reaction NiCl(NH<sub>2</sub>)(g) + e⁻ → Ni(NH<sub>2</sub>)⁺(g) + Cl(g) + 2e⁻ / B2GP-PLYP-D3(BJ)//ωB97X-D3(BJ) (remark: not checked against measurements) / thermodynamic threshold (T = 0 K): 11.30 eV
gas-phase ion-pair process e⁻ + Co(SiH<sub>3</sub>)(CO)<sub>4</sub> → Co(CO)<sub>4</sub>⁺ + SiH<sub>3</sub>⁻ + e⁻ / ωB97M-V//ωB97X-D3(BJ) (remark: not checked against measurements; far from the other functionals; the double hybrid and the other functionals disagree; a ground state's spin is unsure) / thermodynamic threshold (T = 0 K): 7.88 eV
gas-phase ion-pair process e⁻ + C<sub>2</sub>F<sub>5</sub>I → CF<sub>2</sub>I⁺ + CF<sub>3</sub>⁻ + e⁻, parent molecule: pentafluoroiodoethane / PBE0-D3(BJ)//ωB97X-D3(BJ) (remark: not checked against measurements) / thermodynamic threshold (T = 0 K): 10.27 eV
dissociative attachment of a free electron to CI<sub>3</sub> (gas phase, products CI<sub>2</sub>⁻ and I) / ωB97M-V//ωB97X-D3(BJ) (remark: not checked against measurements) / thermodynamic threshold (T = 0 K): -0.34 eV
the gas-phase dissociative electron attachment e⁻ + CrOCl2 → CrOCl⁻ + Cl / PBE0-D3(BJ)//ωB97X-D3(BJ) (remark: not checked against measurements) / thermodynamic threshold (T = 0 K): 1.66 eV
gas-phase dissociative electron attachment e⁻ + HNEtMe → CH2NHMe + CH3⁻, parent molecule: ethylmethylamine / PBE0-D3(BJ)//ωB97X-D3(BJ) (remark: not checked against measurements) / thermodynamic threshold (T = 0 K): 3.41 eV
the gas-phase dissociative ionization e⁻ + B(CF3) → B + CF3⁺ + 2 e⁻ / PBE0-D3(BJ)//ωB97X-D3(BJ) (remark: not checked against measurements) / thermodynamic threshold (T = 0 K): 12.27 eV
gas-phase dissociative electron attachment e⁻ + La(tBu)Cl2 → La(tBu)Cl⁻ (rearranged) + Cl / PBE0-D3(BJ)//ωB97X-D3(BJ) (remark: not checked against measurements) / thermodynamic threshold (T = 0 K): 4.50 eV
gas-phase dissociative electron attachment e⁻ + B(OEt) → B + OEt⁻ / B2GP-PLYP-D3(BJ)//ωB97X-D3(BJ) (remark: not checked against measurements) / thermodynamic threshold (T = 0 K): 4.60 eV
reaction ClO<sub>3</sub>F(g) + e⁻ → ClO<sub>3</sub>⁺(g) + F(g) + 2e⁻ / PBE0-D3(BJ)//ωB97X-D3(BJ) (remark: not checked against measurements) / thermodynamic threshold (T = 0 K): 13.75 eV
gas-phase dissociative electron attachment e⁻ + Rh(C5Me5) → Rh + C5Me5⁻ / PBE0-D3(BJ)//ωB97X-D3(BJ) (remark: not checked against measurements; a ground state's spin is unsure; an atom's spin-orbit lowering may be too small) / thermodynamic threshold (T = 0 K): 1.63 eV
reaction TiF<sub>3</sub>(NH<sub>2</sub>)(g) + e⁻ → TiF<sub>2</sub>(NH<sub>2</sub>)⁺(g) + F⁻(g) + e⁻ / CCSD(T)//ωB97X-D3(BJ) (remark: not checked against measurements) / thermodynamic threshold (T = 0 K): 10.60 eV
dissociative ionization of gaseous Zr(OH)<sub>2</sub> to Zr(OH)⁺ + OH + 2e⁻ by electron impact / r2SCAN-D4//ωB97X-D3(BJ) (remark: not checked against measurements; a ground state's spin is unsure) / thermodynamic threshold (T = 0 K): 11.53 eV
gas-phase dissociative electron attachment e⁻ + SnMe3(OSiMe3) → SnMe2(OSiMe3) + CH3⁻ / r2SCAN-D4//ωB97X-D3(BJ) (remark: not checked against measurements) / thermodynamic threshold (T = 0 K): 2.78 eV
the gas-phase dissociative ionization e⁻ + OAc → CH3CO⁺ + O + 2 e⁻, parent molecule: the neutral radical of the acetato ligand / PBE0-D3(BJ)//ωB97X-D3(BJ) (remark: not checked against measurements) / thermodynamic threshold (T = 0 K): 11.55 eV
reaction TaClBr<sub>3</sub>(g) + e⁻ → TaClBr<sub>2</sub>⁺(g) + Br⁻(g) + e⁻ / PBE0-D3(BJ)//ωB97X-D3(BJ) (remark: not checked against measurements) / thermodynamic threshold (T = 0 K): 7.88 eV
the gas-phase dissociative ionization e⁻ + OsO2F → OsOF⁺ + O + 2 e⁻ / CCSD(T)//ωB97X-D3(BJ) (remark: not checked against measurements; some of this molecule's thresholds have a large triples correction; a ground state's spin is unsure) / thermodynamic threshold (T = 0 K): 15.63 eV
gas-phase dissociative electron attachment e⁻ + Ta(OEt)4 → Ta(OEt)3 + OEt⁻ / B2GP-PLYP-D3(BJ)//ωB97X-D3(BJ) (remark: not checked against measurements) / thermodynamic threshold (T = 0 K): 2.23 eV
the gas-phase dissociative ionization e⁻ + Si(NEtMe)(OMe)2 → Si(NEtMe)(OMe) + OCH3⁺ (rearranged) + 2 e⁻ / B2GP-PLYP-D3(BJ)//ωB97X-D3(BJ) (remark: not checked against measurements) / thermodynamic threshold (T = 0 K): 9.96 eV
gas-phase dissociative ionization e⁻ + MoCl5(NHMe2) → MoCl4(NHMe2) + Cl⁺ + 2 e⁻ / PBE0-D3(BJ)//ωB97X-D3(BJ) (remark: not checked against measurements) / thermodynamic threshold (T = 0 K): 14.76 eV
gas-phase dissociative electron attachment e⁻ + PH(OMe) → PH + OCH3⁻ / B2GP-PLYP-D3(BJ)//ωB97X-D3(BJ) (remark: not checked against measurements) / thermodynamic threshold (T = 0 K): 1.82 eV
dissociative attachment of a free electron to PtO<sub>2</sub> (gas phase, products PtO⁻ and O) / ωB97M-V//ωB97X-D3(BJ) (remark: not checked against measurements; unsure, as CCSD(T) disagrees) / thermodynamic threshold (T = 0 K): 2.23 eV
gas-phase dissociative electron attachment e⁻ + Zr(CH2Ph)Cl3 → ZrCl3 + CH2Ph⁻ / ωB97M-V//ωB97X-D3(BJ) (remark: not checked against measurements) / thermodynamic threshold (T = 0 K): 1.84 eV
the gas-phase dissociative electron attachment e⁻ + Mo(allyl)(CO)2 → Mo(CO)2 + allyl⁻ / B2GP-PLYP-D3(BJ)//ωB97X-D3(BJ) (remark: not checked against measurements; a ground state's spin is unsure) / thermodynamic threshold (T = 0 K): 2.66 eV
the gas-phase dissociative electron attachment e⁻ + TiCp → Ti⁻ + Cp / B2GP-PLYP-D3(BJ)//ωB97X-D3(BJ) (remark: not checked against measurements; a ground state's spin is unsure) / thermodynamic threshold (T = 0 K): 3.61 eV
gas-phase dissociative electron attachment e⁻ + BMe2(OiPr) → BMe(OiPr)⁻ + CH3 / ωB97M-V//ωB97X-D3(BJ) (remark: not checked against measurements) / thermodynamic threshold (T = 0 K): 4.22 eV
reaction NiO<sub>2</sub>(g) + e⁻ → NiO⁺(g) + O(g) + 2e⁻ / r2SCAN-D4//ωB97X-D3(BJ) (remark: not checked against measurements; a ground state's spin is unsure) / thermodynamic threshold (T = 0 K): 12.47 eV
reaction NiCl<sub>2</sub>(AsH<sub>3</sub>)(g) + e⁻ → NiCl(AsH<sub>3</sub>)⁺(g) + Cl(g) + 2e⁻ / CCSD(T)//ωB97X-D3(BJ) (remark: not checked against measurements) / thermodynamic threshold (T = 0 K): 11.25 eV
gas-phase ion-pair formation e⁻ + BCl(NMe3) → B(NMe3)⁺ + Cl⁻ + e⁻ / r2SCAN-D4//ωB97X-D3(BJ) (remark: not checked against measurements) / thermodynamic threshold (T = 0 K): 6.65 eV
gas-phase dissociative ionization e⁻ + Co(CO)(NO)(CNMe) → Co(CO)(CNMe)⁺ + NO + 2 e⁻, CNMe: methyl isocyanide / B2GP-PLYP-D3(BJ)//ωB97X-D3(BJ) (remark: not checked against measurements) / thermodynamic threshold (T = 0 K): 7.23 eV
process e⁻ + Ti(SH)<sub>2</sub> → Ti(SH)⁻ + SH (DEA, gas phase) / B2GP-PLYP-D3(BJ)//ωB97X-D3(BJ) (remark: not checked against measurements) / thermodynamic threshold (T = 0 K): 2.72 eV
gas-phase dissociative electron attachment e⁻ + LaMe2 → LaMe + CH3⁻ / r2SCAN-D4//ωB97X-D3(BJ) (remark: not checked against measurements) / thermodynamic threshold (T = 0 K): 2.54 eV